With DFT-r2SCAN, we obtain for H₇K₃Mg₂ [I4/mmm] a calculated lowest direct bandgap of 4.35 eV. With DFT-HSE06, we obtain for K2SnAsH [P21/m] a calculated lowest direct bandgap of 1.17 eV, a calculated band gap including spin-orbit coupling of 1.16 eV and a calculated minimum direct band gap with spin-orbit coupling of 1.16 eV. With DFT-HSE06, we obtain for CuInS₃Ti [P2₁/m] a calculated lowest direct bandgap of 0.65 eV, a calculated band gap including spin-orbit coupling of 0.53 eV and a calculated minimum direct band gap with spin-orbit coupling of 0.65 eV. Calculations on BaPd2O4 [I41/a] with DFT-HSE06 yield a calculated lowest direct bandgap of 0.56 eV. Calculations on Ca₂O₆SbTl₃ [C2/m] with DFT-HSE06 yield a calculated lowest direct bandgap of 2.28 eV, a calculated band gap including spin-orbit coupling of 1.68 eV and a calculated minimum direct band gap with spin-orbit coupling of 2.15 eV. Calculations on LiEuH3 [Pm-3m] with DFT-HSE06 yield a calculated lowest direct bandgap of 1.62 eV. With DFT-HSE06, we obtain for C₂₀H₁₆Br₂CuN₈O₈ [P-1] a calculated lowest direct bandgap of 3.02 eV. Calculations on CrF₆InSb [P1] with DFT-HSE06 yield a calculated lowest direct bandgap of 3.59 eV and a calculated band gap including spin-orbit coupling of 3.34 eV. Calculations on LaPS₄ [I4₁/acd] with DFT-HSE06 yield a calculated lowest direct bandgap of 3.56 eV and a calculated band gap including spin-orbit coupling of 3.53 eV. With r²SCAN+rVV10, we obtain for C₄H₂₂Cl₃O₁₀Pr [P-1] (remark: 4f levels left out) a calculated lowest direct bandgap of 5.77 eV. With DFT-HSE06, we obtain for MnCmO3 [Pnma] a calculated lowest direct bandgap of 1.74 eV and a calculated band gap including spin-orbit coupling of 1.74 eV. Calculations on OSTi [P2₁/m] with DFT-HSE06 yield a calculated lowest direct bandgap of 1.59 eV and a calculated band gap including spin-orbit coupling of 1.54 eV. With DFT-HSE06, we obtain for H₃NaSSe [C2/m] a calculated lowest direct bandgap of 4.06 eV and a calculated band gap including spin-orbit coupling of 4.02 eV. With DFT-HSE06, we obtain for Ca3SnBr8 [R-3m] a calculated lowest direct bandgap of 4.17 eV, a calculated band gap including spin-orbit coupling of 3.79 eV and a calculated minimum direct band gap with spin-orbit coupling of 4.09 eV. Calculations on C₂₆H₁₆CuN₄O₄ [P-1] with r²SCAN+rVV10 yield a calculated lowest direct bandgap of 1.86 eV. With DFT-HSE06, we obtain for O₂₄P₆TeV₅ [P1] a calculated lowest direct bandgap of 0.30 eV. Calculations on AmI₆Rb [P-1] with DFT-HSE06 yield a calculated lowest direct bandgap of 1.15 eV. With DFT-HSE06, we obtain for FrHgPo [Immm] a calculated lowest direct bandgap of 0.37 eV and a calculated band gap including spin-orbit coupling of 0.00 eV. With DFT-HSE06, we obtain for Ag2FeGeSe4 [Pmn21] a calculated lowest direct bandgap of 1.31 eV. With DFT-HSE06, we obtain for C₃₀H₂₄CdN₄O₈ [P-1] a calculated lowest direct bandgap of 3.38 eV and a calculated band gap including spin-orbit coupling of 3.36 eV. With DFT-HSE06, we obtain for Cs₃FHI [P2₁/m] a calculated lowest direct bandgap of 4.19 eV, a calculated band gap including spin-orbit coupling of 4.10 eV and a calculated minimum direct band gap with spin-orbit coupling of 4.18 eV. With DFT-HSE06, we obtain for BaF₆S [C2] a calculated lowest direct bandgap of 6.22 eV and a calculated band gap including spin-orbit coupling of 6.05 eV. Calculations on BrF₂ISr₂ [P4mm] with r²SCAN+rVV10 yield a calculated lowest direct bandgap of 5.15 eV and a calculated band gap including spin-orbit coupling of 4.84 eV. With DFT-HSE06, we obtain for Cl₈PbSn₃ [Pm-3m] a calculated lowest direct bandgap of 3.99 eV, a calculated band gap including spin-orbit coupling of 3.25 eV and a calculated minimum direct band gap with spin-orbit coupling of 3.84 eV. Calculations on Cl₆IrMn [C2] with DFT-HSE06 yield a calculated lowest direct bandgap of 0.35 eV. With DFT-HSE06, we obtain for lithium dysprosium double tungstate [P2/c] (remark: 4f levels left out) a calculated lowest direct bandgap of 5.22 eV, a calculated band gap including spin-orbit coupling of 5.07 eV and a calculated minimum direct band gap with spin-orbit coupling of 5.18 eV. Calculations on CaAg2F8 [C2/c] with DFT-HSE06 yield a calculated lowest direct bandgap of 3.51 eV and a calculated band gap including spin-orbit coupling of 3.48 eV. Calculations on I₅La₂ [P2₁/m] with DFT-HSE06 yield a calculated lowest direct bandgap of 0.88 eV and a calculated band gap including spin-orbit coupling of 0.70 eV. With DFT-HSE06, we obtain for Cl₇Cs₃Mn [P4/mbm] a calculated lowest direct bandgap of 1.89 eV. Calculations on Al₂CdS₃Se [P1] with DFT-HSE06 yield a calculated lowest direct bandgap of 3.68 eV and a calculated band gap including spin-orbit coupling of 3.57 eV. With DFT-HSE06, we obtain for Cs₃Ir₂O₆ [R-3] a calculated lowest direct bandgap of 1.22 eV. Calculations on Ba₃In₂NpO₉ [P-3m1] with DFT-HSE06 yield a calculated lowest direct bandgap of 3.31 eV.